Computed values

thermal ALD of Ru on Ru(0001) from Ru(cymene)(chd), then O2, then CH3OH, doses: 10 Pa for 2 s then 100 Pa for 10 s then 100 Pa for 10 s, with 5 s purges, chd: 1,3-cyclohexadiene, cymene: p-cymene
functional: a mean-field microkinetic model on optB88-vdW//rev-vdW-DF2 (worse than guessing on published processes)
remark: this model missed its lab check; the model has no sink for the precursor's carbon, so any that stays limits growth; no growth of Ru, with solid RuO2 favoured; that may be false, as this functional puts deposition too far uphill
net Ru growth per cycle (100 °C): 0.00 atoms/nm²